First-principles data

compound & space group & case & functional & electron work function [eV] \\
\hline
(100)-oriented Pt1 Ru1 surface & Pmn2₁ & 5.4 Å thick layer & DFT (r2SCAN) & 4.96 \\
(100)-oriented Au3 Ti1 surface & I4/mmm & 8.5 Å thick layer & DFT-PBE & 4.70 \\